Computed values

When the orthorhombic lanthanum tantalate(1 1 0) surface (11.4 Å thick) is calculated with GAM, the computed electronic band gap is 3.38 eV.

When a 2D slab of orthorhombic antimony triselenide (Pnma) (2 monolayers) is calculated with r2SCAN+D4, the computed electronic band gap is 0.96 eV. Experiment gives bulk Sb2Se3 (orthorhombic, Pnma) a band gap of 1.2 eV.

We ran r2SCAN on the CsVCl6(1 1 0) surface (F-43m) (7.1 Å thick) and found that its computed electronic band gap is 1.22 eV.

We ran HISS on Ti4InGeC2 (P-6m2) and found that its computed electronic band gap is 0.00 eV.

When Mg2NiCoSb2 (Ibam) is calculated with r2SCAN, the computed electronic band gap is 0.00 eV.

We ran HSE06 on the Pt7Ag6(10-11) surface (R-3m) (13.5 Å thick) and found that its computed electronic band gap is 0.00 eV.

We ran PBEsol+D3(BJ) on a 2D slab of Sn2Se3 (tin sesquiselenide) (R-3m) (1L) and found that its computed electronic band gap is 0.00 eV.

We ran LDA on the InAl3AsSb3(0 1 0) surface (Cm) (10.8 Å thick) and found that its computed electronic band gap is 0.64 eV.